DFT results

Formula	Symmetry	Functional	Theoretical energy band gap [eV]	observed
Fr3Sb	P63/mmc	r2SCAN+rVV10	0.0	-
Ba3InBi3	Pnma	r2SCAN+rVV10	0.0	-
TiNbMn2	Fm-3m	DFT (r2SCAN)	0.0	-
monoclinic TlAg2RuF8	No. 10	hybrid DFT (HSE06)	0.3	-
orthorhombic Mn5Pt6Ga	No. 71	DFT (r2SCAN)	0.0	-
orthorhombic ordered Ba0.5Ca0.5Mg3	No. 38	DFT (r2SCAN)	0.0	-
RbScTe2	P63/mmc	hybrid DFT (HSE06)	1.6	-
trigonal K2MgRuH6	No. 164	hybrid DFT (HSE06)	3.6	-
1T-titanium disulphide	-	GW (G₀W₀@HSE06)	0.8	optical gap = 0.7 eV (C6, 298 K, Ti1+xS2, x near 0)
Cs3LiI4	Cmcm	r2SCAN+rVV10	4.4	-
cubic (H3O)SbF6	No. 199	r2SCAN+rVV10	5.9	-
Si5H8Cl4	I-4	r2SCAN+rVV10	4.0	-
Pa2PuS3	C2/m	DFT (r2SCAN)	0.0	-
hexagonal ordered MoTe1.5Se0.5	No. 187	hybrid DFT (HSE06)	0.5	-
monoclinic Ba2CePaSb4	No. 10	r2SCAN+rVV10	0.1	-
C10H8HgI2N2S2	C2/c	hybrid DFT (HSE06)	4.0	-